## WTa2Al8 [C2/m]
r2SCAN results
average Ta-site bond length (11 nearest neighbors): 2.797 Å